{"compound": "AlCr3RhO12", "space_group": "R-3", "method": "r2SCAN+U", "net magnetic moment μ [Bohr magnetons per atom]": 0.00}
{"compound": "Ge2Te3", "space_group": "R-3", "method": "r2SCAN+rVV10", "crystal density [g/cc]": 5.23, "E_compound − E_competing phases [meV/atom]": 28, "cohesion energy [eV/atom]": 3.15}
{"compound": "In2BiSe", "space_group": "I41/amd, #141", "method": "r2SCAN+rVV10", "ħω_p,a [eV]": 5.22, "Drude plasma frequency for E ∥ b [eV]": 5.22, "Drude plasma frequency for E ∥ c [eV]": 4.72, "largest principal plasma frequency [eV]": 5.22}
{"compound": "IrTe2", "space_group": "Pa-3", "method": "r2SCAN+rVV10", "enthalpy of formation [eV/atom]": -0.26}
{"compound": "Cu37Ga9Si6", "space_group": "R3m, #160", "system": "wavelength: 633, thickness: 10", "method": "DFT-r2SCAN", "minimum plasma frequency over polarization directions [eV]": 3.27, "ωp,mid/ωp,max (principal values)": 0.96, "spectral reflectance at 633 nm [%]": 69, "LSPR quality factor −ε′/ε″ (λ = 633 nm)": 0.52, "CIELAB lightness": 86, "colour coordinate a*": 0.00}
{"compound": "BaLa2Te4", "space_group": "Fd-3m", "method": "DFT-HSE06", "net magnetic moment μ [Bohr magnetons per atom]": 0.00}
{"compound": "BeCdSn2P4", "space_group": "I-4, #82", "method": "DFT-r2SCAN", "κ_lat along the a axis at 300 K from the phonon Boltzmann equation in r2SCAN [W/(m·K)]": 18.53, "κ_lat,b (300 K, BTE, r2SCAN) [W/(m·K)]": 18.53, "κL,c(300 K) from DFT (r2SCAN) + phonon BTE [W/(m·K)]": 17.21, "thermal-conductivity-weighted median phonon mean free path at 300 K from r2SCAN BTE calculations [nm]": 390.9, "r2SCAN-BTE orientationally averaged lattice thermal conductivity at 300 K in the isotopically pure limit [W/(m·K)]": 19.44, "four-phonon contribution to the total scattering rate of heat-carrying phonons at 300 K (BTE, r2SCAN) [%]": 7.7}
{"compound": "CaSiTeO6", "space_group": "P21/c, #14", "method": "DFT-r2SCAN", "crystal density [g/cc]": 4.34, "E_compound − E_competing phases [meV/atom]": 201, "cohesion energy [eV/atom]": 5.01}
{"compound": "SrTaNbO4", "space_group": "Pmc21, #26", "method": "DFT-HSE06", "calculated minimum direct band gap [eV]": 2.43, "crystal density [g/cc]": 7.58, "E_compound − E_competing phases [meV/atom]": 69}
{"compound": "Sc4Mo5C9", "space_group": "P-6m2", "method": "DFT-r2SCAN", "lowest principal value of ρe-ph at 300 K from the r2SCAN functional [uOhm cm]": 73.30, "ρ_max/ρ_min over crystal directions in r2SCAN": 4.10, "phonon contribution to the resistivity at 77 K (Ziman formula, r2SCAN meta-GGA) [uOhm cm]": 11.13, "temperature coefficient of the phonon-limited resistivity at 300 K in r2SCAN [% per K]": 0.426, "Drude relaxation time at 300 K (r2SCAN) [fs]": 3.3, "intraband plasma energy at the r2SCAN level [eV]": 3.87}
{"compound": "Sr2TiTaO6", "space_group": "I4/m", "method": "r2SCAN+D3", "crystal density [g/cc]": 6.69, "E_compound − E_competing phases [meV/atom]": -2, "Fermi-level density of states [per eV per atom]": 0.23}
{"compound": "Pb25Mg7Se8S24", "space_group": "R3m, #160", "method": "r2SCAN+rVV10", "crystal density [g/cc]": 6.97, "cohesion energy [eV/atom]": 3.74}
{"compound": "Y2O2Te", "space_group": "I4/mmm, #139", "method": "DFT-r2SCAN", "total (electronic + ionic) dielectric constant": 23.4}
{"compound": "AgCu2PSe4", "space_group": "Pmn21, #31", "system": "temperature: 600, bands: hse06, carriers: holes, doping: 19", "method": "perturbation theory (r2SCAN)", "high-frequency dielectric constant used as input to AMSET": 10.6}
{"compound": "HgAs2", "space_group": "I4122, #98", "method": "DFT-r2SCAN", "volume per atom [A^3/atom]": 26.0}
{"compound": "Ta2WSb", "space_group": "P42/mmc, #131", "method": "r2SCAN+rVV10", "volume per atom [A^3/atom]": 17.5}
{"compound": "CuPd3O4", "space_group": "Pmna", "system": "temperature: 300", "method": "Boltzmann equation in PET-MAD, on a structure that the potential relaxed and DFT didn't", "isotropic average of the lattice thermal conductivity κl at 300 K from MLP-based BTE calculations [W/(m·K)]": 36.30, "highest principal lattice thermal conductivity at 300 K from the Peierls–Boltzmann equation with a machine-learned force field [W/(m·K)]": 39.95, "min. principal κL (300 K, BTE, MLIP) [W/(m·K)]": 30.71, "lattice thermal conductivity anisotropy ratio κ_max/κ_min at 300 K (BTE, machine-learned potential)": 1.30, "direction-averaged LTC in the isotopically pure limit at 300 K (MLP-based phonon BTE) [W/(m·K)]": 38.43, "MLIP-predicted mean relative line width of the phonon modes at 300 K from the Peierls-Boltzmann equation [%]": 0.70}
{"compound": "rutile ZnF2", "space_group": "P42/mnm, #136", "method": "DFT-r2SCAN", "enthalpy of formation [eV/atom]": -2.59, "measured": "formation enthalpy -764.4 kJ/mol (298 K, fluorine bomb calorimetry)"}
{"compound": "RhPdBe2", "space_group": "Fm-3m", "system": "(331) surface", "method": "DFT-PBEsol", "γ_surf [J m⁻²]": 2.73}
{"compound": "Cu4CdZnO8", "space_group": "F-43m, #216", "method": "Boltzmann equation in r2SCAN", "remark": "without scattering by spins", "ratio of κL in the most conductive direction to that in the least conductive at 300 K (Boltzmann transport, r²SCAN)": 1.00, "r2SCAN BTE phonon thermal conductivity κph in the direction of poorest heat conduction at 300 K [W/(m·K)]": 11.50, "mean κ_lat at T = 300 K obtained by solving the phonon Boltzmann equation with r2SCAN force constants [W/(m·K)]": 11.50}
{"compound": "AlGe2", "space_group": "Pmma", "method": "r2SCAN, from the Fermi surface", "mean intraband plasma frequency [eV]": 4.01}
{"compound": "BeSiS3", "space_group": "Pmna, #53", "system": "(210) surface plane", "method": "DFT-r2SCAN", "γ_surf [J m⁻²]": 0.25}
{"compound": "CdSb2Se2S2", "space_group": "R-3m, #166", "method": "Meep, on r2SCAN+D4 with the gap of HSE06", "polarization extinction ratio (PER) of the wire grid at 365 nm [dB]": 52.5, "pass-axis transmittance of the wire grid at 365 nm [%]": 58}
{"compound": "MgNiO2", "space_group": "P4/mmm, #123", "method": "r2SCAN+U", "r2SCAN+U full-QHA orientation-averaged linear expansion coefficient αL(300 K) [ppm/°C]": 10.5, "proportion of the positive part of the thermal expansion coefficient α at 300 K cancelled by phonons with Grüneisen parameter γ < 0, from r2SCAN with a Hubbard U correction [%]": 0.00}